| Compound | Symmetry | Case | Functional | Remark | Result |
|---|---|---|---|---|---|
| SiF overlayer on Ir(111) | - | in-plane cell area 1.03 nm² | optB88-vdW//rev-vdW-DF2 | the surface itself rearranges | Ē_f per adsorbate (θ = 11.6 nm⁻², zero of energy: HF(g), SiH4(g), H2(g)) -2.41 eV |
| cleavage of chlorine from surface-bound AlCl2, with AlCl and Cl both staying adsorbed, on RuAl(100) terminated by aluminum | - | - | harmonic transition-state theory on rev-vdW-DF2 | this method missed its lab check on barriers | base-10 logarithm of the forward reaction rate constant in s⁻¹ at 200 °C 9.3; base-10 logarithm of the forward reaction rate constant in s⁻¹ at 300 °C 9.9; base-10 logarithm of the forward reaction rate constant in s⁻¹ at 400 °C 10.3; 300 °C reverse rate constant per site at unit coverages, log10(k/s⁻¹) 10.1 |
| gas-phase DEA reaction CHFCl + e⁻ → CFCl⁻ + H | - | - | PBE0-D3(BJ)//ωB97X-D3(BJ) | not checked against measurements | thermodynamic energy threshold E_thr at 0 K 2.23 eV |
| cyclo[CCCH2CH2CHCHCH2CH](ads) + O(ads) → cyclo[CCCH2CH2CCHCH2CH](ads) + OH(ads) on Rh(211) | - | - | RPBE//rev-vdW-DF2 | - | E_a relative to separately adsorbed reactants 1.90 eV |
| zinc-blende Si0.5Ge0.5 | - | Br_i center, ordered alloy, lowest-energy configuration along the migration path | DFT-r2SCAN | a rival form or path lies close; not checked against measurements | Ω_rel for q = +1 with E_F at the valence-band maximum 28.8 Å³; relaxation volume in charge state +1 with the Fermi level at the conduction band minimum 26.0 Å³ |
| amorphous gallium-zinc oxide (5:1 Ga:Zn) | - | Ga atom (neighbours O at 1.84, 1.84 and 1.85 Å; H at 1.57 Å; nearest metal Ga at 3.08 Å; 1.57 Å from the defect) at interstitial H (charge -1; as H on metal; nearest metals Ga at 1.6 Å, Ga at 2.1 Å, Ga at 3.0 Å, Ga at 3.1 Å and Zn at 3.3 Å) | LAK on r²SCAN geometries | such values missed their lab check; a learned potential made the glass; usually not the lowest form at this charge; includes a lasting rearrangement of the glass | C_Q(⁷¹Ga) -13.1 MHz; η (EFG) 0.80 |
| amorphous indium-zinc oxide (1:5 In:Zn) | - | O atom (neighbours Zn at 1.98 Å (which has 4 O), Zn at 2.02 Å (4 O), In at 2.18 Å (6 O), In at 2.23 Å (6 O); 3.78 Å from the defect) at an O vacancy holding one H (charge +1; as H on metal; the missing O was bonded to 4 Zn; nearest metals Zn at 1.9 Å, Zn at 2.0 Å, Zn at 2.0 Å, Zn at 2.8 Å and Zn at 3.1 Å) | r²SCAN ΔSCF | not checked against measurements; a learned potential made the glass; without the cell's charged background, about 0.2 eV higher per unit of positive charge | O 1s core-level shift (CLS) from the mean O binding energy in the pristine film -0.10 eV |
| diamond cubic Si | Fd-3m | S on Si's site next to interstitial C, charge +1, spin 1/2, about Cs symmetry, nucleus: Si with 4 Si at 2.34 to 2.36 Å, 3.37 Å from the atom with the most spin, mean of 2 alike | r²SCAN on HSE06 geometries | - | Voronoi spin population of the atom 0.034 electrons |
| W (110), bare | - | reaction CH3S* → CH3* + S* at a full inhibitor layer of methanethiol (bound by MeSH → CH3S* + ½ H2; 8.1 per nm²), A = 1.48 nm² per cell | transition-state theory on r²SCAN+rVV10 | this method missed its lab check on layers' densities and losses; a higher saddle may lie on the way; other bonds change too; the product can fall back, so it assumes a further step that takes 1 s; the products may lie far above their lowest places | log10 of the net turnover frequency in s⁻¹ at 150 °C, neglecting competing reactions -1.7; log10 of the net turnover frequency in s⁻¹ at 250 °C, neglecting competing reactions -1.4; log10 of the net turnover frequency in s⁻¹ at 350 °C, neglecting competing reactions -1.1; log10 of the net turnover frequency in s⁻¹ at 450 °C, neglecting competing reactions -1.0 |
| capacitor at V = 0 (film: wurtzite AlN (0001), both electrodes: NiSi2 (111) with Si termination) | - | CaF₂-structure NiSi2 strained onto a film of 8 cation planes, atomically abrupt contacts, single-domain state | LDA on r²SCAN+rVV10 geometries | the same calculation in r2SCAN+rVV10 missed its lab check; the electrode is strained by up to 5.8%; an electrode reconstructed; includes any change in the interface's bonding | n-type Schottky barrier for P away from the electrode relative to P toward it -0.88 eV |
| wurtzite-structure AlN with 16.7% of its cation sites occupied by Sc | - | (0001) layer biaxially strained by +1%, one quasi-random Al40Sc8N48 structure, one polar domain | DFT (LDA) | not checked against measurements | C11 334 GPa; C12 143 GPa; C13 129 GPa; C33 240 GPa; C44 112 GPa |
| Nb4CoP | P4/mcc, tetragonal | at the r2SCAN equilibrium geometry | HSE06 + Boltzmann transport with a constant mean free path | the same calculation in r2SCAN missed its lab check; the mean Hall coefficient's sign depends on the scattering that is assumed | low-field ordinary Hall constant at 295 K for a field applied along the a direction (positive if hole-like) -10.0 ×10⁻¹⁰ m³/C; R_H (ordinary, B → 0, B ∥ c, T = 295 K, negative if electron-like) 6.13 ×10⁻¹⁰ m³/C; directionally averaged low-field Hall coefficient R_0 at T = 295 K -4.64 ×10⁻¹⁰ m³/C |
| gas-phase dissociative ionization e⁻ + GaMe(NH3) → GaMe + NH3⁺ + 2 e⁻ | - | - | B2GP-PLYP-D3(BJ)//ωB97X-D3(BJ) | not checked against measurements | thermodynamic energy threshold E_thr at 0 K 10.36 eV |
| Hf5Sn4 | P63/mcm, hexagonal | at the r2SCAN equilibrium geometry | r²SCAN + Boltzmann transport with a constant relaxation time | this method missed its lab check on Hall coefficients for a constant mean free path; so anisotropic that a polycrystal's value can lie far from the mean | low-field ordinary Hall constant at 295 K for a field applied along the a direction (positive if hole-like) 2.00 ×10⁻¹⁰ m³/C; R_H (ordinary, B → 0, B ∥ c, T = 295 K, negative if electron-like) 1.42 ×10⁻¹⁰ m³/C; directionally averaged low-field Hall coefficient R_0 at T = 295 K 1.80 ×10⁻¹⁰ m³/C |
| baddeleyite-type hafnium oxide | - | N–vacancy pair moving on the O sublattice, path: the lowest for long-range travel along one line, charge +1 | DFT-r2SCAN | a rival form or path lies close; not checked against measurements | pressure derivative of the migration barrier, dE_m/dP -3.3 Å³; dE_m/dε for in-plane biaxial strain, (001) plane (ε > 0 in tension) 27 meV/%; slope of the hopping barrier versus tensile strain for uniaxial loading along [100] 17 meV/% |
| Ru (0001), bare | - | reaction EtI → C2H4* + I* + H* (in which further bonds part too; EtI = iodoethane), A = 1.01 nm² per cell | r²SCAN+rVV10 | a structure isn't fully relaxed; its electronic state is in doubt | d_TS(C–H) of the bond cleaved in the reaction 1.17 Å; lower limit of the transition-state imaginary frequency 108 cm⁻¹; ZPE correction to the transition-state energy, relative to the separated reactants -0.13 eV |
| phosphosilicate glass with one P to eight Si (modelled as Si32P4O74) | - | one Ne atom | PBE0-D3(BJ) on r²SCAN+rVV10 geometries | not checked against measurements; the glass is a bond-switching model; in some cells the top is approximate, as no saddle converged | median E_a for permeation (highest transition state on the easiest route through the glass vs. the free gas, n = 5 cells) 0.40 eV; energy barrier for diffusion along the easiest path through the glass (highest point minus lowest-energy site, median of 5 supercells) 0.49 eV |
| (0001) face of beta-Si3N4 bearing 6.0 NH2 and 6.0 NH species per square nanometre | - | surface N atom (bonded to 2 H and Si, and to Al of the adsorbate; donating an H bond to N; 0.1 Å above the adsorbate-free surface's top heavy atom) beside intact adsorbed Al(NMe2)3, surface coverage 0.67 nm⁻² | r²SCAN ΔSCF on r²SCAN+rVV10 geometries | its lab check passed, but had no case like this | N 1s binding energy (referenced to the vacuum level of the adsorbate-free surface, calibrated to one measured line) 402.94 eV; N 1s BE shift from the substrate signal 2.52 eV; N 1s BE shift from the substrate line (initial-state part only) 1.80 eV; final-state (screening) contribution to the N 1s binding energy shift from the substrate line 0.72 eV |
| monoclinic HfO2 in P21/c symmetry with an Zr fraction of 25% on the cation sites, dopants occupying neighbouring cation planes in turn, the planes normal to c of the polar phase | - | relaxed lattice, Hf24Zr8O64 simulation cell | DFT (LDA) | - | min(a_pc, b_pc, c_pc) 5.057 Å; b_pc (a_pc ≤ b_pc ≤ c_pc) 5.152 Å; largest pseudocubic lattice parameter 5.221 Å |
| a-In–Ga–Zn–O with cation ratio In:Ga:Zn = 1:3:2 | - | O atom (bonded to 1 Ga and 3 Zn; 3.62 Å from the defect) at an O vacancy holding one H (charge -1; as H on metal; the missing O was bonded to 1 In, 1 Ga and 2 Zn; nearest metals Ga at 1.5 Å, Zn at 1.9 Å, Zn at 2.6 Å, In at 2.7 Å and Ga at 3.6 Å) | DFT-r2SCAN | such values missed their lab check; a learned potential made the glass; it may ionize in a larger cell; metals trap two of the electrons, and in HSE06 such forms are almost never as stable as charge +1; the sign means little, as η is near 1 | nuclear quadrupole coupling constant C_Q of ¹⁷O -2.06 MHz; η (EFG) 0.92 |
| cubic rocksalt (B1) AlN with magnesium and vanadium substituting 33.3% and 16.7% of the cations, respectively | - | fully relaxed, single Al24Mg16V8N48 SQS | r²SCAN+rVV10 | - | effective number of nearest neighbors of Al 5.6; average length of bonds to Al 2.034 Å; effective number of nearest neighbors of V 4.4; average length of bonds to V 1.907 Å; effective number of nearest neighbors of Mg 5.9; average length of bonds to Mg 2.132 Å |
| the gas-phase dissociation Ge(OMe)⁻ → Ge⁻ + OCH3 | - | - | ωB97M-V//ωB97X-D3(BJ) | not checked against measurements | ΔE_diss(0 K) 3.08 eV |
| a-SiO2 (4.1 Si-CH3/nm²) | - | N atom (in a molecule with no bond to the surface; bonded to 2 H and C) of intact adsorbed aniline, surface coverage 0.69 nm⁻² | r²SCAN ΔSCF on r²SCAN+rVV10 geometries | not checked against measurements; one small patch, and a learned potential made the glass | N 1s core-level shift with respect to N bound to 2 H and C in gaseous aniline -1.64 eV; initial-state part of the N 1s shift (relative to N bonded to 2 H and C in gaseous aniline) -0.53 eV; final-state (screening) part of the N 1s shift (relative to N bonded to 2 H and C in gaseous aniline) -1.11 eV |
| the gas-phase silylation SiCl4 + SiHCl3 → Si2Cl6 + HCl | - | - | transition-state theory with Eckart tunneling on r²SCAN-D4//ωB97X-D3(BJ) | not checked against measurements | log10 of the bimolecular rate constant in cm³/(molecule·s) at 100 °C (high-pressure limit) -52.0; log10 of the bimolecular rate constant in cm³/(molecule·s) at 200 °C (high-pressure limit) -44.1; log10 of the bimolecular rate constant in cm³/(molecule·s) at 300 °C (high-pressure limit) -38.9; log10 of the bimolecular rate constant in cm³/(molecule·s) at 400 °C (high-pressure limit) -35.2 |
| initial complex of IrF6 with AlCl3 on the gas-phase ligand-exchange pathway to IrClF5 + AlCl2F | - | 2S + 1 = 4 | PBE0-D3(BJ)//ωB97X-D3(BJ) | not checked against measurements; strong spin-orbit coupling is left out | enthalpy at 298 K with respect to the infinitely separated reactants -99.3 kJ/mol |
| Si:HfO2 (monoclinic P21/c, 12.5% cation substitution, adjacent cation planes ⊥ polar-phase a axis filled in sequence) | - | relaxed lattice, Hf28Si4O64 simulation cell | r²SCAN+rVV10 | - | volumetric mass density 9.457 g/cm3; effective IR-active phonon frequency 346 cm⁻¹ |
| interstitial O in amorphous In-Ga-Zn oxide (In:Ga:Zn = 2:1:3) | - | at a site where it rests at charge 0 as a peroxide ion, with O bonded to In at 2.15 Å, In at 2.27 Å, and O bonded to Zn at 1.93 Å, Zn at 2.07 Å | HISS | a learned potential made the glass; not checked against measurements, and a related check on crystals missed; a single hole may be bound too weakly; one site in one model | trap depth E_c − E_t (0/-1) 0.34 eV; trap depth E_c − E_t (-1/-2) 1.48 eV; trap level E_t − E_v (0/-1) 2.57 eV; trap level E_t − E_v (-1/-2) 1.43 eV |
| cyclo[CCHCHCH(O)CHCH](ads) + O(ads) → cyclo[CCCHCH(O)CHCH](ads) + OH(ads) on Mo(110) | - | - | harmonic transition-state theory on r²SCAN+rVV10//rev-vdW-DF2 | the same calculation in rev-vdW-DF2 missed its lab check on barriers | log10 of the forward rate coefficient in s⁻¹ per surface site at 200 °C, for unit coverages of the reactants -1.7; log10 of the forward rate coefficient in s⁻¹ per surface site at 300 °C, for unit coverages of the reactants 0.9; log10 of the forward rate coefficient in s⁻¹ per surface site at 400 °C, for unit coverages of the reactants 2.7; 300 °C reverse rate constant per site at unit coverages, log10(k/s⁻¹) 5.4 |
| alpha-Al2O3 | R-3c | C on O's site next to a vacancy of O, charge -1, spin 1/2, about C1 symmetry, nucleus: C with 4 Al at 1.85 to 1.91 Å, part of the defect, 4.03 Å from the atom with the most spin | r²SCAN on HSE06 geometries | in a test radical the isotropic part was over 25% off the all-electron value | ¹³C isotropic hyperfine parameter a_iso 57.0 MHz; ¹³C anisotropic hyperfine parameter b (A∥ = a + 2b) 20.1 MHz |
| gas-phase reaction PCl3 → PCl2 + Cl | - | - | a collision-limit estimate on CCSD(T)//PBE0-D3(BJ) | not checked against measurements | log₁₀ of the upper-bound high-pressure-limit rate coefficient in s⁻¹ at 200 °C -17.1; log₁₀ of the upper-bound high-pressure-limit rate coefficient in s⁻¹ at 300 °C -11.1; log₁₀ of the upper-bound high-pressure-limit rate coefficient in s⁻¹ at 400 °C -7.0 |
| the gas-phase dissociative electron attachment e⁻ + GaMe2(OSiMe3) → GaMe2⁻ + OSiMe3 | - | - | r²SCAN-D4//ωB97X-D3(BJ) | not checked against measurements | thermodynamic energy threshold E_thr at 0 K 3.76 eV |
| the gas-phase dissociation AlCl2(NEtMe) → AlCl2 + NEtMe | - | - | r²SCAN-D4//ωB97X-D3(BJ) | not checked against measurements | D_0 3.65 eV |